[DFT-PBEsol] La3Pb7 (Cmmm): lowest optical phonon at the zone centre (negative if imaginary) = 30.02 cm⁻¹
[DFT-PBEsol] GaScO3 (gallium scandium oxide) (R3m, No. 160): lowest optical phonon at the zone centre (negative if imaginary) = 100.5 cm⁻¹, mean electronic relative permittivity = 4.832, long-wavelength refractive index (mean over directions) = 2.198, birefringence (extraordinary less ordinary index) = -0.099
[PET-OMat-S (machine-learned potential)] Fe3CuO (iron copper oxide) (Pm-3m, No. 221): lowest optical phonon at the zone centre (negative if imaginary) = 86.63 cm⁻¹
[PET-OMat-S (machine-learned potential)] Fe6Cu3PdRu2 (P4/mmm): lowest optical phonon at the zone centre (negative if imaginary) = 51.21 cm⁻¹
[DFT-PBEsol] MgBeZn2O4 (magnesium beryllium zinc oxide) (I-42m, No. 121): lowest optical phonon at the zone centre (negative if imaginary) = 164.6 cm⁻¹, mean electronic relative permittivity = 3.822, long-wavelength refractive index (mean over directions) = 1.955, birefringence (extraordinary less ordinary index) = 0.003
[MACE-MPA-0 (machine-learned potential)] Ti2Cr2C3 (titanium chromium carbide) (R3m, No. 160): lowest optical phonon at the zone centre (negative if imaginary) = 106.9 cm⁻¹
[EAM (force field)] Pt-Au compound Pt5Au3 (R-3m, No. 166): lowest optical phonon at the zone centre (negative if imaginary) = 47.14 cm⁻¹
[MACE-MPA-0 (machine-learned potential)] Zr4Mo7Ge6 (Im-3m): lowest optical phonon at the zone centre (negative if imaginary) = 22.59 cm⁻¹
[EAM (force field)] Au-Cu compound Au6Cu5 (Immm, No. 71): lowest optical phonon at the zone centre (negative if imaginary) = 34.32 cm⁻¹
[HISS] TlIrS2 (thallium iridium sulfide) (P6_3/mmc, No. 194): lowest optical phonon at the zone centre (negative if imaginary) = 24.82 cm⁻¹
[hybrid DFT (HSE06)] Ga2Al2As3Sb (P3m1, No. 156): lowest optical phonon at the zone centre (negative if imaginary) = 45.10 cm⁻¹
[DFT-PBEsol] AgHf2N3 (silver hafnium nitride) (P-3m1, No. 164): lowest optical phonon at the zone centre (negative if imaginary) = -61.54 cm⁻¹
[SevenNet-0 (machine-learned potential)] SrPbF6 (strontium lead fluoride) (R-3, No. 148): lowest optical phonon at the zone centre (negative if imaginary) = 88.01 cm⁻¹
[MACE-MPA-0 (machine-learned potential)] Co-Ni-Al compound CoNi2Al8 (P-1, No. 2): lowest optical phonon at the zone centre (negative if imaginary) = 90.25 cm⁻¹
[DFT-PBEsol] Ru-Co-Al compound Ru2CoAl3 (P4/mmm, No. 123): lowest optical phonon at the zone centre (negative if imaginary) = 133.7 cm⁻¹
[DFT (r2SCAN)] Li2SnGeSe4 (I-42m): lowest optical phonon at the zone centre (negative if imaginary) = -81.32 cm⁻¹
[PET-MAD-S 1.6 (machine-learned potential)] Ga6IrTeSe (P-62c, No. 190): lowest optical phonon at the zone centre (negative if imaginary) = 47.72 cm⁻¹
[MACE-MPA-0 (machine-learned potential)] Fe-Pt-Pd-Ni compound Fe5PtPdNi (Amm2, No. 38): lowest optical phonon at the zone centre (negative if imaginary) = 82.00 cm⁻¹
[DFT-PBEsol] La4SnPTe2 (P2/m): lowest optical phonon at the zone centre (negative if imaginary) = 61.84 cm⁻¹
[MACE-MPA-0 (machine-learned potential)] Ti-Mo-Ru compound Ti3MoRu2 (P-3m1, No. 164): lowest optical phonon at the zone centre (negative if imaginary) = 106.8 cm⁻¹
[MACE-MPA-0 (machine-learned potential)] BaCu2Si (Pmmn): lowest optical phonon at the zone centre (negative if imaginary) = 55.68 cm⁻¹
[DFT-PBEsol] Ta-Ti-Cr-Mo compound TaTi2Cr4Mo (Pmmm, No. 47): lowest optical phonon at the zone centre (negative if imaginary) = 99.03 cm⁻¹
[DFT-PBEsol] V4Al23 (P63/mmc): lowest optical phonon at the zone centre (negative if imaginary) = 69.80 cm⁻¹
[DFT-PBEsol] C4H14F2CoN2O6 (P2_1/c, No. 14): lowest optical phonon at the zone centre (negative if imaginary) = 49.39 cm⁻¹